First-principles data

Calculations on rhombohedral Sc₄Ag₂ZnGa in R3̄m with r²SCAN yield a volume of 19.4 Å³/atom.
With MS0, we obtain for orthorhombic BaSrMg₂In₆ in C222 a formation energy of -0.45 eV/atom.
With r²SCAN, we obtain for orthorhombic GeSi₂ in Fmmm a lattice constant a of 3.893 Å, a lattice constant b of 9.467 Å and a lattice constant c of 28.81 Å.
With r2SCAN+D3(BJ)-ATM, we obtain for a (100) slab of orthorhombic YPdAs in Pnma (13.9 Å film) a surface energy of 1.67 J/m2.
Calculations on Bi on the Hg site in monoclinic HgCN₂ in P2₁/c (1 in 8) with rVV10 yield a lattice constant a of 5.542 Å, a lattice constant b of 7.383 Å, a lattice constant c of 6.746 Å and a change in volume per atom of 0.898 %.
With MACE-MPA-0 (machine-learned potential), we obtain for Hf3NbPt4Ge4 in Pm a formation energy of -0.83 eV/atom.
Calculations on Ni substituting for Fe in FeAuZn in P4/nmm (1 in 8) with r²SCAN yield a substitution energy of -0.23 eV.
With r2SCAN+D3(BJ)-ATM, we obtain for TiPd3Zn2 in P4/mmm a volume of 14.3 Å³/atom.
With AM05, we obtain for Rh2CuAl8 in C2/m a volume of 14.9 Å³/atom.
Calculations on ScPtAg in P4/nmm with SCAN+rVV10 yield a density of states within about 0.4 eV of the Fermi level of 0.488 states/eV per atom.
With M06-HF, we obtain for S substituting for O (site 2 of 2) in YScCu2O4 in P-3m1 (1 in 16) a computed widest gap near the Fermi level of 10.13 eV and a computed gap between filled and empty levels of 10.13 eV.
Calculations on a (101̄0) slab of rhombohedral Mg₃VRh₄ in R3̄m (5.0 Å film) with r²SCAN yield a surface energy of 2.02 J/m2.
With mBEEF, we obtain for trigonal Nb₂CN in P3m1 a density of states within about 0.4 eV of the Fermi level of 0.381 states/eV per atom.
Calculations on Cl on the Br site in orthorhombic NbBr₂I₂ in Immm (1 in 12) with HSE06+D3(BJ) yield a computed widest gap near the Fermi level of 1.765 eV and a computed gap between filled and empty levels of 1.765 eV.
Calculations on a neutral O vacancy in monoclinic CsBiO₂ in C2/c (32-atom cell) with HSE06 yield a mean outward shift of the defect site's first shell of neighbours of -0.041 Å and a largest shift of a host atom of 0.185 Å.
With HSEsol, we obtain for a freestanding sheet of monoclinic Sb₄STe₅ in Cm (2 layers) (remark: doubtful) an ionization potential of 4.76 eV.
Calculations on Hf on the Eu site in orthorhombic EuNiSi₂ in Cmcm (1 in 8) with r²SCAN (remark: not the ground state) yield a substitution energy of 0.35 eV.
Calculations on Na on the Sr site in rhombohedral SrPt₄Ga₂Al in R3̄m (1 in 4) with r2SCAN+SOC yield a density of states within about 0.4 eV of the Fermi level of 0.352 states/eV per atom.
Calculations on a slab model of the (010) surface of PdNiSn (about 9 Å thick (on the ordered crystal's own axes), with Au for the outermost Pd) with PBEsol yield a density of states within about 0.2 eV of the Fermi level of 0.470 states/eV per atom.
With HSE12s, we obtain for tetragonal YScRhPt in P4mm (remark: doubtful) a density of states within about 0.2 eV of the Fermi level of 0.497 states/eV per atom and a mean Fermi velocity of 5.919 10⁵ m/s.
Calculations on a (001) slab of orthorhombic Cr₂Pd₆Ni in Fmmm (11.6 Å film) with PBEsol (remark: not the ground state) yield a mean distance to the nearest neighbour of 2.556 Å, a distance between the film's outermost nuclei of 9.626 Å and a shortest distance between two atoms of 2.526 Å.
Calculations on Al on the Ga site in orthorhombic Mg₃Ga in Pmmn (1 in 8) with HLE17 (remark: doubtful) yield a density of states within about 0.4 eV of the Fermi level of 0.406 states/eV per atom.
Calculations on a (100) slab of tetragonal ReCr₂O₆ in P4₂/mnm (9.0 Å film) with HSE06 yield a largest spin moment on one atom of 2.565 μB.
With r²SCAN, we obtain for SnGe3 in R-3m a lattice constant a of 4.180 Å and a lattice constant c of 40.98 Å.